Computed values

Compound & Space group & Method & Re εr at 633 nm wavelength & Dielectric loss factor ε″ at 633 nm wavelength \\
\hline
Ca3Zn3Ga2 & Cmcm, No. 63 & r2SCAN & -8.2 & 18 \\
Mg4InSn5 & P4/mmm, No. 123 & r2SCAN & -23 & 27 \\
Y3Zn2In2 & C2/m, No. 12 & r2SCAN & -4.3 & 10 \\
Sc4Cu3Au2 & C2/m, No. 12 & r2SCAN & -4.1 & 12 \\
Ca2BiPdO6 & P2_1/c, No. 14 & r2SCAN & 5.5 & 4.2 \\
Sr2Pt4AlSi3 & P-4m2, No. 115 & r2SCAN & -8.3 & 12 \\
HfNi6Ge4 & P-6m2, No. 187 & r2SCAN & 3.8 & 21 \\
La3Pd2Al9 & Immm, No. 71 & r2SCAN & -2.6 & 30 \\
Y2Ni3AlGe4 & P-4m2 & r2SCAN & 3.7 & 18 \\
Ho3Ir2Ge3 & Cmcm, No. 63 & r2SCAN & 1.9 & 15 \\
alpha-TiAu & - & r2SCAN & 4.6 & 26 \\
BaPt2Ge2 & I4/mmm & r2SCAN & -7.5 & 12 \\
W2IrPt & Pmm2, No. 25 & r2SCAN & 9.2 & 21 \\
YPd3Si & P4mm, No. 99 & r2SCAN & -6.5 & 14 \\
CaRhAu & Imma, No. 74 & r2SCAN & -6.5 & 18 \\
HfPtGa5 & P4/mmm & r2SCAN & -5.1 & 25 \\
Pd3Au2Bi2 & C2/m, No. 12 & r2SCAN & -4.6 & 23 \\
NiRh3B3 & R-3 & r2SCAN & 1.8 & 16 \\
hcp elemental silver & - & r2SCAN & -17 & 3.0 \\
HfCo2Ir & P4/mmm, No. 123 & r2SCAN & 17 & 30 \\
CoPtZnAl & F-43m, No. 216 & r2SCAN & -13 & 28 \\
CaY4Pd5 & P4/mmm, No. 123 & r2SCAN & -7.7 & 8.8 \\
Y4Rh7Sb6 & Im-3m, No. 229 & r2SCAN & -0.09 & 20 \\
Y4ZnIn & P4/mmm & r2SCAN & 0.59 & 17 \\
SrCuAu & P-6m2 & r2SCAN & -4.5 & 12 \\
SrAu4Zn6 & P-6m2 & r2SCAN & -21 & 15 \\
Ti3GeO & Cmcm & r2SCAN & -1.0 & 21 \\
La5Ru2Sn & I4/mcm & r2SCAN & -0.27 & 25 \\
Ag5Au6Ge & Immm & r2SCAN & -15 & 9.6 \\
Au (gold) & R-3m, No. 166 & r2SCAN & -9.7 & 1.4 \\
CoNiAl2 & P4/mmm & r2SCAN & 0.86 & 11 \\
Ca2Zn16Al & R3m & r2SCAN & -7.3 & 36 \\